DFT results

## erbium-doped wurtzite AlN (41.7% of cation sites), zero pressure, one Al28Er20N48 SQS, single-domain state
DFT-PBEsol results
remark: not checked against measurements
stiffness tensor element c11: 233 GPa
stiffness tensor element c12: 126 GPa
stiffness tensor element c13: 123 GPa
stiffness tensor element c33: 184 GPa
stiffness tensor element c44: 71 GPa

## tantalum nitride (P-62m, hexagonal), fluorine in an interstitial position, ground-state configuration, F adjacent to 4 Ta and 6 N, for HF reacting to give dissolved F and free H2
PBEsol on rescaled r²SCAN geometries results
remark: not checked against measurements
heat of solution without zero-point correction: 2.02 eV
solution energy including r2SCAN zero-point energy: 2.00 eV

## Si dangling bond (backed by two Ge and one Si) with B in place of the Si near the interface of HfO2/SiO2 on Si0.75Ge0.25(001) strained to Si, Si0.75Ge0.25 side of interface 4, the lower (001) face of Si0.75Ge0.25 against SiO2, 0.6 Å in
TASK results
remark: one site in one model; the same calculation in HSE06 missed its lab check
Et − Ev (0/-1), Si0.75Ge0.25: 0.51 eV

## amorphous InGaZnO4, O atom (neighbours Ga at 1.82 Å (which has 4 O), Ga at 1.84 Å (4 O), Ga at 2.01 Å (5 O); 2.35 Å from the defect) at interstitial H (charge -1; as H on metal; nearest metals In at 1.7 Å, Ga at 1.9 Å, Ga at 2.9 Å, In at 3.4 Å and In at 3.5 Å)
r²SCAN ΔSCF results
remark: not checked against measurements; a learned potential made the glass; usually not the lowest form at this charge; without the cell's charged background, about 0.2 eV higher per unit of positive charge
O 1s core-level binding energy shift relative to the O average in the defect-free film: -0.19 eV

## amorphous Si3N4 with 4.3 NH2 and 4.3 NH per nm², carrying the product of Ru(tmm)(CO)3 → Ru(tmm)(CO)2* + CO, H2 adsorbed, 1.16 nm² cell
r²SCAN+rVV10 results
remark: not checked against measurements; one patch of a glass that a learned potential made; the slab has a lower form
E_ads of the molecule (negative = bound): -0.10 eV

## uncovered (0001) face of cobalt, Cl atom (bonded to 3 Co of the surface) of reacted MoCl5 (split into Cl4Mo (on Co) and Cl (on Co)), surface coverage 1.19 nm⁻²
PBEsol ΔSCF on r²SCAN+rVV10 geometries results
remark: its lab check passed, but had no case like this; other products may be lower
Cl 2p3/2 binding energy (referenced to the Fermi level, calibrated to one measured line): 198.59 eV

## pyridine adsorbed on bare Si(100), with buckled dimers (p(2×2)), coverage 0.85 per nm², intact
r²SCAN+rVV10 results
net QTAIM charge of the adsorbate: -0.11 e
VL shift upon adsorption: -1.36 eV

## the reaction Mo(NH2)(CO)2* → Mo(NH)(CO)2* + H* on Mo/N-terminated β-Mo2N(001)
harmonic transition-state theory on optB88-vdW//rev-vdW-DF2 results
remark: the same calculation in rev-vdW-DF2 missed its lab check on barriers
base-10 logarithm of the per-site reverse rate constant in s⁻¹ at 300 °C and unit coverages: 0.2

## α-cristobalite SiO2 (101) with silanol number αOH = 4.9 nm⁻² (single silanols), N atom (in C6H20InN3; bonded to H, 2 C and In; donating an H bond to O; one of 2 alike) of reacted In(NMe2)3 (turned into C6H20InN3 (with H2 from the slab, on O)), surface coverage 0.61 nm⁻²
PBEsol ΔSCF on r²SCAN+rVV10 geometries results
remark: its lab check passed, but had no case like this; other products may be lower
binding energy Eb of the nitrogen 1s level with respect to the vacuum level of the surface without adsorbates (calibrated to one measured line): 406.15 eV

## wurtzite AlN with Ca on 16.7% of the cation sites and Zr on 16.7% of the cation sites, (0001) film at +1% biaxial strain, one quasi-random Al32Ca8Zr8N48 cell, single domain
DFT (LDA) results
remark: the same calculation in r2SCAN+rVV10 missed its lab check
d33,f (clamped film, out-of-plane): 12.47 pm/V

## single cobalt atom on the (100) face of rhodium
RPBE results
remark: the same calculation in r2SCAN+rVV10 missed its lab check on metal adatoms
adatom adsorption energy E_ads (gas-phase atom as zero, negative if bound): -3.758 eV

## gas-phase dissociative electron attachment e⁻ + GaMe2(OPh) → GaMe2⁻ + OPh
PBE0-D3(BJ)//ωB97X-D3(BJ) results
remark: not checked against measurements
thermochemical reaction threshold ΔE(0 K): 2.45 eV